DFT-PBEsol predicts that Ti3Mn3Cr2 (R-3m) has a volume of 12.2 Å³/atom.
DFT (r2SCAN) predicts that NiAgCu$_{4}$Al$_{2}$(11$\bar{2}$0) surface (#160) (film thickness 6.2 Å) has a work function of 4.70 eV.
DFT (r2SCAN) gives a neutral Mg vacancy (7-fold site) in Mg6La2Si3 (P31m) (66-atom cell, from the pure elements) a defect formation energy of 1.52 eV.
DFT (r2SCAN) predicts that the neutral Ge vacancy ($\mathrm{V_{Ge}}$) (site 3 of 6) in SnGe$_{6}$STe$_{6}$ (#8) (42-atom supercell, referenced to the pure elements) (remark: doubtful) has a defect formation energy of 0.47 eV.